Simulation summary

| compound | symmetry | case | method | remark | formation energy from the elements [eV atom⁻¹] |
|---|---|---|---|---|---|
| Cu<sub>2</sub>MgSiS<sub>2</sub>TeSe | Cc | - | PBEsol | - | -0.41 |
| Al<sub>3</sub>Cd<sub>4</sub>CuBa<sub>2</sub> | P-4m2 | - | rev-vdW-DF2 | doubtful: it includes the strain energy of another functional's geometry | -0.19 |
| Co<sub>4</sub>Ir<sub>2</sub>V<sub>3</sub>Ta | Cmmm | - | r2SCAN | - | -0.23 |
| Sn<sub>3</sub>CdMg<sub>2</sub>O<sub>6</sub> | Cm | - | revTPSS | doubtful: it includes the strain energy of another functional's geometry | -1.69 |
| PdIn2 | I4/mcm | - | HSE06 | - | -0.53 |
| Bi<sub>2</sub>Na<sub>2</sub>O<sub>2</sub>SSe | P4mm | - | SevenNet-l3i5+D3(BJ) (machine-learned potential) | - | -1.04 |
| Pt<sub>3</sub>MoSe<sub>5</sub>Te<sub>3</sub> | P3m1 | - | rev-vdW-DF2 | - | -0.27 |
| Be<sub>2</sub>KBO<sub>3</sub>F<sub>2</sub> | R32 | started as C2 | rSCAN | doubtful: it includes the strain energy of another functional's geometry | -3.09 |
| C<sub>10</sub>H<sub>6</sub>Al<sub>2</sub>F<sub>4</sub>N<sub>4</sub> | C2/m | - | r2SCAN+D3(BJ) | - | -0.63 |
| Mo<sub>2</sub>Ta<sub>4</sub>C<sub>3</sub> | P3m1 | - | HSE06 | - | -0.57 |
| Ga<sub>3</sub>In<sub>2</sub>As<sub>2</sub>Sb<sub>3</sub> | R3m | - | GAM | doubtful: it includes the strain energy of another functional's geometry | -0.10 |
| ScPS<sub>2</sub> | C2/c | - | PET-OMAD-S (machine-learned potential) | - | -0.92 |
| ReAg<sub>2</sub>F<sub>6</sub> | P-3m1 | - | AM05 | doubtful: it includes the strain energy of another functional's geometry | -1.52 |
| Mn<sub>2</sub>CN<sub>2</sub>O<sub>2</sub> | C2/m | - | rev-vdW-DF2 | - | -0.77 |
| In<sub>3</sub>BAs<sub>4</sub> | Amm2 | - | RPA@r2SCAN | - | -0.02 |
| Sc4ZrAg5 | P4/mmm | - | HSE06 | - | -0.21 |